Calculated properties

| Compound | Symmetry | Case | Theory | Calculated band gap [eV] |
|---|---|---|---|---|
| Al2PtNb | P4/mmm | - | DFT (PBEsol) | 0.00 |
| SnAuMg | F-43m | using the MgCuSn cell parameters | HSE06 hybrid DFT | 0.00 |
| HfTi2S6 | C2/m | - | HSE06+D3(BJ) | 0.73 |
| NbTaSrBa3O9 | P3m1 | - | HSEsol | 4.66 |